Simulation summary

We ran BLYP on Li$_{3}$VS$_{4}$ [P$\bar{4}$3m, no. 215] and found that its isotropic shear modulus μ (Hill approximation) is 6.37 GPa, its Hill-averaged Young's modulus is 15.93 GPa, its c$_{11}$ is 27.99 GPa, its c$_{12}$ is 1.94 GPa and its c$_{44}$ is 3.77 GPa.
We ran DFT (r2SCAN) on Pt [Fm-3m] and found that its c$_{44}$ is 53.97 GPa. When it is measured, the C44 is 76.5 GPa (fcc).
When rutile cobalt(II) fluoride (-4.5% biaxial strain in the (001) plane) is calculated with PBE+U, the net spin moment is 0.00 μB/atom.
We ran MACE-MPA-0 (machine-learned potential) on HfTiZr$_{2}$O$_{8}$ [P$\bar{1}$, no. 2] (+1.5% biaxial strain in the (001) plane) and found that its strain energy is 5.351 meV per atom and its average in-plane stress (σ$_{xx}$ + σ$_{yy}$)/2 (tensile > 0) is 4.501 GPa.
When Co3Cu3Cd2N2 [P-4m2] (+1.6% biaxial strain in the (001) plane) is calculated with DFT-PBEsol, the DOS within ~0.2 eV of E$_{F}$ is 0.420 states/eV per atom, the spin polarization around the Fermi energy is -13.30 %, the maximum local spin moment is 0.902 μ_B, the strain energy is 5.336 meV per atom and the average in-plane stress (σ$_{xx}$ + σ$_{yy}$)/2 (tensile > 0) is 4.648 GPa.
When SrIn$_{2}$Ag [P4/mmm, no. 123] (+3% uniaxial strain along [100]) is calculated with DFT-PBEsol, the DOS within ~0.2 eV of E$_{F}$ is 0.385 states/eV per atom, the avg. Fermi velocity v$_{F}$ is 6.414 10⁵ m/s and the uniaxial stress (+ tensile, − compressive) is 1.407 GPa.
We ran hybrid DFT (HSE06) on Al6P2As3Sb [Cm] and found that its theoretical band gap is 2.07 eV.
When cubic cesium lead fluoride [Pm$\bar{3}$m, no. 221] (+2% biaxial strain in the (001) plane, other dimensions held) is calculated with MACE-MPA-0 (machine-learned potential), the strain energy is 5.379 meV per atom and the average in-plane stress (σ$_{xx}$ + σ$_{yy}$)/2 (tensile > 0) is 1.732 GPa.
When B$_{4}$N$_{3}$P [Cm, no. 8] (+0.75% biaxial strain in the (001) plane) is calculated with DFT (r2SCAN), the theoretical band gap is 1.84 eV.
We ran DFT-PBEsol on ScInN$_{2}$ [Pna2$_{1}$, no. 33] and found that its theoretical band gap is 2.00 eV.
We ran vdW-DF-C09 on W$_{3}$Mo$_{5}$N$_{8}$ [P$\bar{3}$m1, no. 164] and found that its mean atomic volume is 10.0 A^3/atom.
When HfTaCSi [R3m, no. 160] is calculated with DFT-PBEsol, the mean atomic volume is 14.4 A^3/atom.